Calculated properties

At the r²SCAN level, CaZnGe in P4/nmm (remark: without LO-TO splitting) shows a highest-frequency Γ mode without LO–TO splitting of 206 cm-1. At the HSE level, NiPtF6 in R-3 shows a calculated energy gap of 4.44 eV. At the GW (G0W0@r2SCAN) level, monoclinic Pb3Zn2STe4 in Cm, #8 shows a calculated energy gap of 1.16 eV. According to HSE, tetragonal MgZnSe2 in P-4m2, #115 has a calculated energy gap of 2.92 eV.